Simulation summary

Task: estimate the r2SCAN meta-GGA result for a Nb3Ga2(100) slab (P4/mbm) (terminated by half a layer of Nb, with Ga beneath).
Answer: azimuthally averaged tensile surface stress 1.4 N/m